Calculated properties

Task: estimate the ωB97M-V/SMD//B3LYP-D4 result for the wet-etch step in which aqueous HF and H<sub>3</sub>O⁺ together break the Si-N bond of SiH<sub>2</sub>(NH<sub>2</sub>)-NHSiH<sub>3</sub> (a cluster representing high-hydrogen-content nitride or polysilazane) (explicit solvation by 3 extra waters, 1 molar etchant in preassociated form, associative channel) (remark: this method missed its lab check; no saddle was found, so a constrained structure stands in for it).
Answer: Gibbs free energy of the first transition state (Si-O bond formation) relative to the separated reactants at 25 °C -10.3 kJ/mol and free energy of TS5 (Si-N bond breaking) at 25 °C with respect to the separated reactants -71.8 kJ/mol

Task: estimate the PBE0-D3(BJ)/SMD//B3LYP-D4 result for aqueous-phase Hf–O bond scission in the HfO<sub>2</sub> cluster model Hf(OH)<sub>3</sub>-OHf(OH)<sub>3</sub> by HO<sub>2</sub>⁻ without O–O cleavage in the anion (3 extra explicit H2O, [etchant] = 1 M, incoming ligand coordinates to the metal first) (remark: this method missed its lab check; in ωB97M-V/SMD it lies below a neighboring minimum, so is no barrier from that side; includes the metal's uptake of water; the metal may hold too few waters; forms with a further bridge, which can be much lower, were left out).
Answer: Gibbs free energy of the first transition state (Hf-O bond formation) relative to the separated reactants at 25 °C -88.9 kJ/mol and ΔG(separated reactants → TS2) at 25 °C (H transfer) -120.2 kJ/mol

Q: What does LC-ωPBE-D3(BJ)/SMD//B3LYP-D4 give for the aqueous cleavage of the Ge-Ge bond of GeH3-GeH3 (a cluster model of germanium) by HF2⁻ (1 M etchant, +3 explicit H2O, direct reaction, no adduct formed) (remark: this method missed its lab check; no saddle was found, so a constrained structure stands in for it)?
A: The G<sub>rel</sub> of the first TS (Ge-F forming, Ge-Ge breaking) at 25 °C, referenced to the free reactants is 165.0 kJ/mol.

Q: What does PBE0-D3(BJ)/SMD//B3LYP-D4 give for aqueous-phase scission of the germanium–silicon bond in Ge(GeH<sub>3</sub>)(SiH<sub>3</sub>)(OH)-SiH<sub>3</sub> (a molecular model for SiGe) by the HF<sub>2</sub>⁻ ion (1 M etchant, +3 explicit H2O, direct reaction, no adduct formed) (remark: this method missed its lab check; no saddle was found, so a constrained structure stands in for it)?
A: The G(TS1) − G(separated reactants) for Ge-F formation and Ge-Si cleavage at 25 °C is 149.3 kJ/mol.

Q: What does ωB97M-V/SMD//B3LYP-D4 give for Si–H bond cleavage by H2O in the Si(GeH<sub>3</sub>)(SiH<sub>3</sub>)<sub>2</sub>–H cluster model of SiGe in aqueous solution (pure water, 3 explicit water molecules added, via the associative pathway) (remark: this method missed its lab check; in ωB97M-V/SMD it lies below a neighboring minimum, so is no barrier from that side)?
A: The first transition-state Gibbs energy referenced to infinitely separated reactants (silicon–oxygen bond formation and 2 hydrogen transfers, 25 °C) is 110.5 kJ/mol.

Q: What does r2SCAN-D4/SMD//B3LYP-D4 give for the aqueous oxidation of the Si-Si bond of SiH(SiH3)2-SiH3 (a cluster model of silicon) by H2O2 with F⁻ (3 further explicit waters, etchant at 1 mol/L, its parts already together, multistep oxidation) (remark: this method missed its lab check; in ωB97M-V/SMD it lies below a neighboring minimum, so is no barrier from that side)?
A: The first transition-state Gibbs energy referenced to infinitely separated reactants (silicon–oxygen bond formation and 2 hydrogen transfers, 25 °C) is 61.2 kJ/mol.

Q: What does ωB97M-V/SMD//B3LYP-D4 give for the Ge–H bond-breaking reaction of Ge(OH)<sub>3</sub>-H with water in the aqueous phase (pure water, 3 explicit water molecules added, via the associative pathway) (remark: this method missed its lab check; in ωB97M-V/SMD it lies below a neighboring minimum, so is no barrier from that side)?
A: The first transition-state Gibbs energy referenced to infinitely separated reactants (germanium–oxygen bond formation and 2 hydrogen transfers, 25 °C) is 77.9 kJ/mol.

Task: estimate the ωB97M-V/SMD//B3LYP-D4 result for Ge–O bond breaking by HBr(aq) in the oxide of SiGe modeled as a Ge(OH)<sub>3</sub>-OSiH<sub>3</sub> cluster (explicit solvation by 3 extra waters, 1 molar etchant in preassociated form, associative channel) (remark: this method missed its lab check; in ωB97M-V/SMD it lies below a neighboring minimum, so is no barrier from that side).
Answer: first transition-state Gibbs energy referenced to infinitely separated reactants (germanium–bromine bond formation and 2 hydrogen transfers, 25 °C) 39.1 kJ/mol

Task: estimate the PBE0-D3(BJ)/SMD//B3LYP-D4 result for Si–H bond scission by HF<sub>2</sub>⁻(aq) in the SiGe model cluster SiH(GeH<sub>3</sub>)F–H (microsolvated by 3 extra waters, 1 mol/L etchant, associative route) (remark: this method missed its lab check; in ωB97M-V/SMD it lies below a neighboring minimum, so is no barrier from that side).
Answer: Gibbs free energy difference ΔG at 25 °C of transition state 1 (Si-F formation accompanied by H transfer) with respect to the sum of the isolated reactants 27.5 kJ/mol

Q: What does ωB97M-V/C-PCM//B3LYP-D4 give for the H<sub>3</sub>O⁺-assisted cleavage of the Si–N bond of Si(NHSiH<sub>3</sub>)F<sub>2</sub>-NHSiH<sub>3</sub> (a Si3N4 model cluster) by HF in water (explicit solvation by 3 extra waters, 1 molar etchant in preassociated form, associative channel) (remark: this method missed its lab check; a structure keeps a stray imaginary mode)?
A: The Gibbs free energy difference ΔG at 25 °C of transition state 1 (Si-F formation accompanied by H transfer) with respect to the sum of the isolated reactants is 47.7 kJ/mol.

Task: estimate the r2SCAN-D4/SMD//B3LYP-D4 result for F⁻-induced Si–N bond scission in the SiCN model cluster Si(OH)<sub>3</sub>-NHSi(CH<sub>3</sub>)<sub>3</sub> in water (microsolvated by 3 extra waters, 1 mol/L etchant, associative route) (remark: this method missed its lab check; in ωB97M-V/SMD it lies below a neighboring minimum, so is no barrier from that side).
Answer: Gibbs free energy of the first transition state (Si-F bond formation) relative to the separated reactants at 25 °C 38.0 kJ/mol

Q: What does LC-ωPBE-D3(BJ)/SMD//B3LYP-D4 give for the aqueous oxidation of the Si-H bond of Si(SiH3)(PH2)(OH)-H (a cluster model of silicon with phosphorus) by H2O2 (1 M etchant, +3 explicit H2O, multi-step oxidation) (remark: this method missed its lab check; in ωB97M-V/SMD it lies below a neighboring minimum, so is no barrier from that side)?
A: The Gibbs free energy difference ΔG at 25 °C of transition state 1 (Si-O formation accompanied by H transfer) with respect to the sum of the isolated reactants is 74.4 kJ/mol.

Q: What does LC-ωPBE-D3(BJ)/SMD//B3LYP-D4 give for the aqueous cleavage of the Si-O bond of Si(CH3)3-OSi(OH)3 (a cluster model of a silylated oxide or low-k film) by HO2⁻ (keeping its O-O bond) (3 further explicit waters, etchant at 1 mol/L, associative path) (remark: this method missed its lab check; in ωB97M-V/SMD it lies below a neighboring minimum, so is no barrier from that side)?
A: The Gibbs free energy of the first transition state (Si-O bond formation) relative to the separated reactants at 25 °C is 56.6 kJ/mol.

Task: estimate the DLPNO-CCSD(T)/CBS//B3LYP-D4 plus ωB97M-V/SMD solvation result for aqueous-phase oxidation of Si(OH)F<sub>2</sub>-H at the Si-H bond by the HO<sub>2</sub>⁻ anion (1 M etchant, +3 explicit H2O, multi-step oxidation) (remark: this method missed its lab check; the vibrations don't confirm a saddle).
Answer: Gibbs free energy of the first transition state (Si-O bond formation) relative to the separated reactants at 25 °C 28.6 kJ/mol

Q: What does ωB97M-V/C-PCM//B3LYP-D4 give for Ge-Ge bond cleavage by F⁻ in the germanium cluster model GeH<sub>2</sub>(GeH<sub>3</sub>)-GeH<sub>3</sub> in water (1 M etchant, +3 explicit H2O, direct reaction, no adduct formed) (remark: this method missed its lab check; no saddle was found, so a constrained structure stands in for it)?
A: The G<sub>rel</sub> of the first TS (Ge-F forming, Ge-Ge breaking) at 25 °C, referenced to the free reactants is 145.0 kJ/mol.

Task: estimate the r2SCAN-D4/SMD//B3LYP-D4 result for the aqueous cleavage of the Si-O bond of Si(OH)3-OAs(OH)2 (a cluster model of arsenic-doped oxide) by water (helped by H3PO4) (3 further explicit waters, etchant at 1 mol/L, associative path) (remark: this method missed its lab check; in ωB97M-V/SMD it lies below a neighboring minimum, so is no barrier from that side).
Answer: Gibbs free energy of the first transition state (Si-O bond formation) relative to the separated reactants at 25 °C 51.1 kJ/mol

Task: estimate the r2SCAN-D4/SMD//B3LYP-D4 result for the aqueous cleavage of the Ge-Si bond of Ge(SiH3)2F-SiH3 (a cluster model of SiGe) by HF (3 further explicit waters, etchant at 1 mol/L, associative path) (remark: this method missed its lab check; in ωB97M-V/SMD it lies below a neighboring minimum, so is no barrier from that side).
Answer: Gibbs free energy difference ΔG at 25 °C of transition state 1 (Ge-F formation accompanied by H transfer) with respect to the sum of the isolated reactants 25.8 kJ/mol

Q: What does PBE0-D3(BJ)/SMD//B3LYP-D4 give for Si–Ge bond oxidation by H<sub>2</sub>O<sub>2</sub> in aqueous solution for the Si(OSiH<sub>3</sub>)<sub>2</sub>(GeH<sub>3</sub>)-GeH<sub>3</sub> cluster model of SiGe beneath its native oxide (1 M etchant, +3 explicit H2O, multi-step oxidation) (remark: this method missed its lab check; in ωB97M-V/SMD it lies below a neighboring minimum, so is no barrier from that side)?
A: The Gibbs free energy difference ΔG at 25 °C of transition state 1 (Si-O formation accompanied by H transfer) with respect to the sum of the isolated reactants is 65.8 kJ/mol.

Task: estimate the PBE0-D3(BJ)/SMD//B3LYP-D4 result for the aqueous cleavage of the B-O bond of [BF2(OH)-OH]⁻ by HF (3 further explicit waters, etchant at 1 mol/L, dissociative path) (remark: this method missed its lab check; no saddle was found, so a constrained structure stands in for it).
Answer: Gibbs energy of the first transition state relative to the separated reactants (B-O breaks, 25 °C) 52.4 kJ/mol and ΔG‡(TS2) with respect to the separated reactants for B–F bond formation at 25 °C 60.9 kJ/mol

Task: estimate the ωB97M-V/SMD//B3LYP-D4 result for the aqueous Si–Ge oxidation reaction between H<sub>2</sub>O<sub>2</sub> and the Si(OH)<sub>3</sub>–GeH<sub>3</sub> molecular cluster model of SiGe (1 M etchant, +3 explicit H2O, multi-step oxidation) (remark: this method missed its lab check; in ωB97M-V/SMD it lies below a neighboring minimum, so is no barrier from that side).
Answer: Gibbs free energy difference ΔG at 25 °C of transition state 1 (Si-O formation accompanied by H transfer) with respect to the sum of the isolated reactants 68.8 kJ/mol

Task: estimate the ωB97M-V/SMD//B3LYP-D4 result for the aqueous cleavage of the Ge-Ge bond of GeH2(OH)-GeH3 (a cluster model of germanium) by HF2⁻ (3 further explicit waters, etchant at 1 mol/L, direct path with no adduct) (remark: this method missed its lab check; the vibrations don't confirm a saddle).
Answer: G<sub>rel</sub> of the first TS (Ge-F forming, Ge-Ge breaking) at 25 °C, referenced to the free reactants 122.4 kJ/mol

Task: estimate the LC-ωPBE-D3(BJ)/SMD//B3LYP-D4 result for the aqueous cleavage of the Si-N bond of Si(NHSiH3)3-NH2 (a cluster model of silicon nitride) by water (helped by NH4⁺) (microsolvated by 3 extra waters, 1 mol/L etchant, associative route) (remark: this method missed its lab check; the vibrations don't confirm a saddle).
Answer: Gibbs free energy difference ΔG at 25 °C of transition state 1 (Si-O formation accompanied by H transfer) with respect to the sum of the isolated reactants 55.5 kJ/mol

Task: estimate the PBE0-D3(BJ)/SMD//B3LYP-D4 result for the aqueous oxidation of the Si-Si bond of Si(GeH3)(SiH3)(OH)-SiH3 (a cluster model of SiGe) by H2O2 (3 further explicit waters, etchant at 1 mol/L, multistep oxidation) (remark: this method missed its lab check; in ωB97M-V/SMD it lies below a neighboring minimum, so is no barrier from that side).
Answer: Gibbs free energy difference ΔG at 25 °C of transition state 1 (Si-O formation accompanied by H transfer) with respect to the sum of the isolated reactants 69.9 kJ/mol

Q: What does r2SCAN-D4/SMD//B3LYP-D4 give for the aqueous cleavage of the Si-N bond of SiF3-NHSiH3 (a cluster model of silicon nitride) by acetic acid (microsolvated by 3 extra waters, 1 mol/L etchant, associative route) (remark: this method missed its lab check; no saddle was found, so a constrained structure stands in for it; in ωB97M-V/SMD it lies below a neighboring minimum, so is no barrier from that side)?
A: The Gibbs free energy of the first transition state (Si-O bond formation) relative to the separated reactants at 25 °C is 17.6 kJ/mol.